First-principles data

Within r2SCAN with spin–orbit coupling, Ca4Ni4Ge3 in Cmcm (r2SCAN structure, axes a < b < c) is found to have a Fermi velocity averaged over the Fermi surface of 5.08 ×10⁵ m/s.

Within r2SCAN, Zr vacancy in Al3Zr in Pm-3m (remark: this method missed its lab check on diffusion in compounds) is found to have an activation energy for migration of 3.62 eV and an activation enthalpy of diffusion, ΔH_f + ΔH_m, at stoichiometry and 300 °C of 4.29 eV.

An O atom (bonded to 2 In and 1 Zn at 1.93 to 2.25 Å) in amorphous In-Ga-Zn oxide (In:Ga:Zn = 5:1:6) (defect-free, quenched sample 4) was studied in LAK on r2SCAN geometries (remark: such values missed their lab check; a learned potential made the glass; the sign means little, as η is near 1), where its ¹⁷O quadrupole coupling constant (C_Q) equals 3.76 MHz.

Sr substituting for Hf at the 180° domain wall on (010) in ferroelectric orthorhombic (Pca2_1) Hf0.5Zr0.5O2 (wall: locally Pbca with tetragonal pattern reversed and polar layers in register, cation order: alternating planes along c, charge: -2, defect position: (0, 0, 0) in nonpolar parent cell, wall area per defect: 53 Å², wall motion: O crosses cation plane) was studied in PBEsol on r2SCAN+rVV10 geometries (remark: not checked against measurements), where its domain-wall motion barrier without the defect, for the same wall area equals 0.729 eV.

A Ga atom (bonded to 4 O; 2.96 Å from the defect) at interstitial H (charge +1; as a hydroxyl; nearest metals Ga at 2.5 Å, In at 2.7 Å, Ga at 2.8 Å, Zn at 2.8 Å and In at 2.9 Å) in a-In–Ga–Zn–O with cation ratio In:Ga:Zn = 2:2:1 was studied in HSE06 on r2SCAN geometries (remark: such values missed their lab check; a learned potential made the glass), where its nuclear quadrupole coupling constant C_Q of ⁷¹Ga equals 14.3 MHz.

Within transition-state theory on optB88-vdW//r2SCAN+rVV10, tricarbonyl(trimethylenemethane)ruthenium adsorbed on a full inhibitor layer of bis(dimethylamino)dimethylsilane (bound by SiMe2(NMe2)2 + H* → SiC4H12N* + C2H7N; 2.0 per nm²), less one molecule per cell, on amorphous TiO2 with 4.1 OH/nm² (slab cell with a surface area of 1.46 nm²) (remark: not checked against measurements; one patch of a glass that a learned potential made; with estimated vibrations) is found to have an Arrhenius activation energy of molecular desorption at 250 °C of 0.83 eV, a log10(k_des/s⁻¹) for molecular desorption at 150 °C of 7.6, a log10(k_des/s⁻¹) for molecular desorption at 250 °C of 9.6 and a log10(k_des/s⁻¹) for molecular desorption at 350 °C of 10.8.

Within r2SCAN+rVV10 on rescaled rev-vdW-DF2 geometries, near-surface diffusion of atomic O into the Ru(0001) slab (θ_O = 1.7 atoms/nm², lowest surface minimum → lowest subsurface minimum ≤ 2.15 Å deep) is found to have an overall energy barrier without zero-point correction of 4.14 eV.

O_{i} in orthorhombic zirconium monosilicide in Cmcm, no. 63 was studied in PBEsol (remark: not checked against measurements), where its defect formation energy relative to the lowest-energy O site at the Zr-rich limit where a native defect becomes spontaneous equals 2.15 eV, its defect formation energy relative to the lowest-energy O site at the Si-rich limit where a native defect becomes spontaneous equals 0.00 eV and its formation energy relative to the most stable O site, at the midpoint of the chemical potential range equals 0.20 eV.

Within DD-RSH-CAM, interstitial Mo in zinc-blende InAs in F-43m is found to have a shortest Mo–As separation, defect charge +3 of 2.54 Å and a shortest Mo–As separation, defect charge +2 of 2.59 Å.

Within r2SCAN-D4//ωB97X-D3(BJ), the gas-phase dissociative electron attachment e⁻ + GeMe3(CH2Ph) → GeMe2(CH2Ph)⁻ + CH3 (remark: not checked against measurements) is found to have a minimum energy thermochemically required for the reaction at 0 K of 1.64 eV.

Within HSE06 ΔSCF on r2SCAN geometries, a Ga atom (neighbours O at 1.82, 1.83, 1.88 and 1.88 Å; nearest metal Ga at 3.00 Å) in a-InGaZnO4 (cooling rate 3 K/ps) (quenched structure 4, no defects) (remark: not checked against measurements; a learned potential made the glass) is found to have a Ga 2p BE shift vs. mean Ga BE of the defect-free film of 0.07 eV.

H loss from adsorbed C2H5 to give C2H4* and H* on the Al/Ni termination of NiAl(110) after preadsorption of 4.3 CN/nm² (lateral cell area: 0.94 nm²) was studied in harmonic transition-state theory on RPBE//rev-vdW-DF2 (remark: the search may have missed a lower arrangement of the layer), where its log10(k_f/s⁻¹) at 200 °C equals 4.8, its log10(k_f/s⁻¹) at 300 °C equals 6.2, its log10(k_f/s⁻¹) at 400 °C equals 7.1 and its base-10 logarithm of the per-site reverse rate constant in s⁻¹ at 300 °C and unit coverages equals 8.9.

HCN_ad on the Si-terminated (112) facet of tetragonal MoSi2 in the presence of 16.9 preadsorbed silicon atoms per nm² (lateral cell area: 1.24 nm²) was studied in rev-vdW-DF2 (remark: the surface itself rearranges; the layer rearranges into a lower form than its reference; the layer has a lower arrangement that the search missed), where its minimum adsorbate–surface C–Si distance equals 1.95 Å, its minimum adsorbate–surface N–Si distance equals 1.76 Å, its C–H bond distance in the adsorbate equals 1.11 Å and its C–N bond distance in the adsorbate equals 1.28 Å.

Within RPBE + dilute-defect thermodynamics with r2SCAN vibrations, Mo_{i} in cubic molybdenum in Im-3m, no. 229 (near-⟨22-1⟩ Mo-Mo split interstitial on the Mo site) (remark: not checked against measurements) is found to have a log10 of the equilibrium defect concentration per lattice site at 400 °C of -48.3.

Within ωB97X-D3(BJ), gaseous GaCl2(NMe3)⁺ (singlet, cation of: dichloro(trimethylamine)gallium) is found to have a gallium–chlorine distance (centre to ligand) of 2.079 Å, a distance between Ga and N of 1.975 Å, a θ_Cl-Ga-Cl of 133 degrees, a smallest ∠(Cl–Ga–N) of 112 degrees and a largest Cl–Ga–N bond angle of 115 degrees.

an N dangling bond (backed by two Ga and one Al) near the interface of Si3N4 on the polar faces of Al0.25Ga0.75N (0.8 Å into the Al0.25Ga0.75N from interface 2, the N face, (000-1), of Al0.25Ga0.75N against Si3N4, total charge +1, reaction: N-H + H on an anion → bare N + H2) was studied in HSE06 (remark: one path at one site in one model; an end point may not be fully relaxed; more than one step, with one saddle converged; the path dips below its start; a lower spin state wasn't relaxed; not checked against measurements), where its forward barrier height equals 5.98 eV.

The reaction PhPO3H2 → C6H6O3P* + H* (by C-H scission; PhPO3H2 = phenylphosphonic acid) on Cu(111) (clean surface) (slab cell with a surface area of 0.88 nm²) was studied in rev-vdW-DF2//r2SCAN+rVV10 (remark: r2SCAN+rVV10 missed its lab check on barriers), where its ΔE‡ (from the adsorbed state) equals 1.80 eV and its TS energy relative to separated reactants equals 0.73 eV.

Within DD-r2SCAN, W_{i} in 4H-silicon carbide (spin-polarized, total moment 1 μB at charge state +1 and 0 μB at charge state 0) (remark: from an extrapolated curve; such barriers missed their lab check, and real ones can be far lower) is found to have a classical h⁺ capture barrier (CCD curve crossing, q_initial = 0) of 1.93 eV.

Within ωB97M-V//PBE0-D3(BJ), the gas-phase reaction MoCpMe(CO)3 + NH3 → MoMe(NH2)(CO)3 + CpH (remark: not checked against measurements) is found to have a ΔH_rxn at 298 K of 213.0 kJ mol⁻¹, a Gibbs free energy of reaction at 298 K and 1 bar of 199 kJ mol⁻¹, a Gibbs free energy of reaction at 500 K and 1 bar of 189 kJ mol⁻¹ and a Gibbs free energy of reaction at 700 K and 1 bar of 178 kJ mol⁻¹.

vacant O site in amorphous In–Ga–Zn oxide (In:Ga:Zn = 4:1:1) (model 3 (174 atoms/cell)) was studied in DD-PBE0 + transition-state theory with r2SCAN prefactors (remark: a learned potential made the glass; not checked against measurements), where its log₁₀ D_eff (cm² s⁻¹) at 100 °C, accounting for trapping in charge state 0, with the Fermi level at the conduction-band minimum equals -16.4, its log₁₀ D_eff (cm² s⁻¹) at 200 °C, accounting for trapping in charge state 0, with the Fermi level at the conduction-band minimum equals -13.3, its log₁₀ D_eff (cm² s⁻¹) at 300 °C, accounting for trapping in charge state 0, with the Fermi level at the conduction-band minimum equals -11.3 and its log₁₀ D_eff (cm² s⁻¹) at 400 °C, accounting for trapping in charge state 0, with the Fermi level at the conduction-band minimum equals -10.0.

Within r2SCAN with semicore states, an O atom (bonded to 3 In and 1 Zn at 1.86 to 2.33 Å) in a-In–Ga–Zn–O with cation ratio In:Ga:Zn = 5:1:3 (quenched structure 3, no defects) (remark: such values missed their lab check; a learned potential made the glass; the sign means little, as η is near 1) is found to have a ¹⁷O quadrupole coupling constant (C_Q) of -1.43 MHz.

electron-impact dissociative attachment of CFCl2 gas forming CCl2 and F⁻ was studied in PBE0-D3(BJ)//ωB97X-D3(BJ) (remark: not checked against measurements), where its minimum energy thermochemically required for the reaction at 0 K equals 1.12 eV.

wurtzite-type AlN with boron substituted on 6.25% of the cation sites (stress-free, Al45B3N48 SQS supercell, one configuration) was studied in r2SCAN+rVV10 (remark: this method missed its lab check), where its k_t^2 equals 5.8 %.

Al(C2H5)I(ads) → Al(C2H5)(ads) + I(ads) on Al-terminated Al3Ti(110) was studied in optB88-vdW//rev-vdW-DF2 (remark: the same calculation in rev-vdW-DF2 missed its lab check; the top lies below the separated reactants or products), where its barrier height from the adsorbed reactant to the transition state equals 0.06 eV.